formula; symmetry; theory; result
Cu₂CaSiSe₄; #121; DFT-HSE06; theoretical Eg 2.32 eV
C₁₅H₁₄O₇; #4; r2SCAN+rVV10; "hole effective mass along b 7.2 mₑ; effective hole mass along a direction 2° from the a axis 24 mₑ"
ZnAgY₂As₂O₂; #115; DFT-r2SCAN; "hyperbolic bandwidth 0.92 eV; mean imaginary part of the interband dielectric function from 800 to 2500 nm 5.2"
Cu₅Pt₆P; #12; DFT-r2SCAN; "average Bader volume per Pt atom 16.6 Å³; average Bader volume per Cu atom 10.0 Å³; average Bader volume per P atom 11.3 Å³"